First-principles data

When the (110) face of Sr3V5O12 (Ia-3d) is calculated with r2SCAN+U (remark: with the H2O and NH3 split), the cation-site adsorption energy of H2O relative to that of NH3 is -0.94 eV.
When the (010) face of Li4Ni3Fe3Sn2O16 (Cm) is calculated with r2SCAN+U (remark: with the H2O and NH3 split), the cation-site adsorption energy of H2O relative to that of NH3 is -0.40 eV.
We ran r2SCAN+U on the (010) face of Sr2GdMoO6 (P21/c) (remark: with the H2O and NH3 split) and found that its cation-site adsorption energy of H2O relative to that of NH3 is -1.08 eV.
When the (110) face of Hf3SnO8 (P1) (on: cation) is calculated with r2SCAN (remark: with the H2O and NH3 split), the cation-site adsorption energy of H2O relative to that of NH3 is -0.26 eV.
We ran r2SCAN on the (001) face of La2Sn2O7 (P-1) (remark: with the H2O and NH3 split) and found that its cation-site adsorption energy of H2O relative to that of NH3 is -0.39 eV.